Calculated properties

Compound & Space group & Method & Volume [Å³ per atom] \\
\hline
Sc$_4$Ru & I4/m, tetragonal & r2SCAN & 22 \\